Computed values

monoclinic KTbPdO3 (C2/m) | DFT-HSE06 | static dielectric constant 13.1
monoclinic Ga2Si2O7 (C2/c) | DFT-r2SCAN | static dielectric constant 7.5
orthorhombic CaGa2Se4 (Fddd) | r²SCANh | static dielectric constant 11.1
orthorhombic In5P3S3 (Pmm2) | DFT-HSE06 | static dielectric constant 11.0